First-principles data

orthorhombic Mg<sub>2</sub>PaPuO<sub>8</sub> (space group Cmmm) | r2SCAN shifted to the HSE06 gap | RI at 589 nm (along a): 2.38 | n (E ∥ b, λ = 589 nm): 2.11 | index of refraction for c-polarized light (589 nm): 2.50
LaU2O6 (space group P21) | r2SCAN+U shifted to the HSE06 gap | n (E ∥ b, λ = 589 nm): 2.55 | n (λ = 589 nm, E at 8° to c): 2.63 | refractive index nearly perpendicular to (100) at a wavelength of 589 nm: 3.16
triclinic PbHg<sub>2</sub>Cl<sub>6</sub> (space group P-1) | r2SCAN+rVV10 shifted to the HSE06 gap | real part of the refractive index at 589 nm with the electric field 22° off the b axis: 1.95 | n (λ = 589 nm, E at 35° to c): 2.04 | refractive index for 589 nm light polarised at an angle of 45° to the a-axis: 2.17
monoclinic Eu(NH<sub>3</sub>)<sub>2</sub>Br<sub>2</sub> (space group C2/m) | r2SCAN+rVV10 shifted to the HSE06 gap | n (λ = 589 nm, E at 48° to c): 1.58 | refractive index for 589 nm light polarised at an angle of 40° to the a-axis: 1.66 | n (E ∥ b, λ = 589 nm): 1.69
monoclinic C<sub>12</sub>H<sub>12</sub>I<sub>2</sub>N<sub>2</sub>Zn (space group C2/c) | r2SCAN+rVV10 shifted to the HSE06 gap | refractive index for 589 nm light polarised at an angle of 16° to the a-axis: 1.75 | n (E ∥ b, λ = 589 nm): 1.98 | n (λ = 589 nm, E at 31° to c): 2.08
hexagonal K<sub>3</sub>Mo<sub>2</sub>O<sub>6</sub>F<sub>3</sub> (space group P6<sub>3</sub>/mmc) | r2SCAN shifted to the HSE06 gap | RI at 589 nm (polarization ⊥ c): 1.88 | index of refraction for c-polarized light (589 nm): 1.63
tetragonal strontium yttrium tantalate (space group I4/m) | r2SCAN shifted to the HSE06 gap | RI at 589 nm (polarization ⊥ c): 1.99 | index of refraction for c-polarized light (589 nm): 2.01
orthorhombic Cd(NH<sub>3</sub>)<sub>2</sub>B<sub>6</sub>O<sub>10</sub>N<sub>2</sub>H<sub>6</sub> (space group Fdd2) | r2SCAN+rVV10 shifted to the HSE06 gap | RI at 589 nm (along a): 1.64 | n (E ∥ b, λ = 589 nm): 1.63 | index of refraction for c-polarized light (589 nm): 1.66
monoclinic K<sub>2</sub>CaHfSe<sub>4</sub> (space group P2/m) | r2SCAN+rVV10 shifted to the HSE06 gap | n (λ = 589 nm, E at 38° to c): 2.40 | refractive index for 589 nm light polarised at an angle of 21° to the a-axis: 2.67 | n (E ∥ b, λ = 589 nm): 2.70
trigonal RbSrBiBr<sub>6</sub> (space group P-31c) | r2SCAN shifted to the HSE06 gap with spin–orbit coupling | RI at 589 nm (polarization ⊥ c): 2.01 | index of refraction for c-polarized light (589 nm): 1.99
Na3CeCl7 (space group Cm, #8) | r2SCAN+rVV10 shifted to the HSE06 gap | refractive index for 589 nm light polarised at an angle of 26° to the a-axis: 1.90 | n (E ∥ b, λ = 589 nm): 2.06 | n (λ = 589 nm, E at 51° to c): 2.06
trigonal Na<sub>2</sub>RaCoV<sub>2</sub>O<sub>8</sub> (space group P-3) | r2SCAN+U shifted to the HSE06 gap | RI at 589 nm (polarization ⊥ c): 2.03 | index of refraction for c-polarized light (589 nm): 2.06
orthorhombic rubidium sulphide (space group Pnma) | r2SCAN+rVV10 shifted to the HSE06 gap | RI at 589 nm (along a): 1.93 | n (E ∥ b, λ = 589 nm): 1.93 | index of refraction for c-polarized light (589 nm): 1.95
Tl2AcBiS4 (space group P2/m, #10) | r2SCAN shifted to the HSE06 gap with spin–orbit coupling | refractive index for 589 nm light polarised at an angle of 39° to the a-axis: 3.74 | n (λ = 589 nm, E at 21° to c): 3.84 | n (E ∥ b, λ = 589 nm): 3.88
rhombohedral RbHCl<sub>2</sub> (space group R-3m) | r2SCAN+rVV10 shifted to the HSE06 gap | RI at 589 nm (polarization ⊥ c): 1.44 | index of refraction for c-polarized light (589 nm): 1.61
tetragonal Ca<sub>4</sub>BiTe<sub>2</sub>I (space group I4/mmm) | r2SCAN shifted to the HSE06 gap with spin–orbit coupling | RI at 589 nm (polarization ⊥ c): 2.96 | index of refraction for c-polarized light (589 nm): 2.91